HfGeO4 (Pmn21) by MACE-MPA-0 (machine-learned potential) (remark: without LO-TO splitting) => top optical phonon 875 cm⁻¹